Q: What does r2SCAN+rVV10 give for Cd₃SeS₂ (No. 164)?
A: The theoretical density is 6.38 g/cm^3 and the cohesive energy of the solid is 2.85 eV atom⁻¹.